Simulation summary

GGA-PBE predicts that monoclinic TiTa2VO8 (P2/m, no. 10) (remark: doubtful: the cell and its end members may not have kept one structure) has an energy of mixing from TiV3O8 and TiTa3O8 in the P2/m structure of -82.81 meV/atom.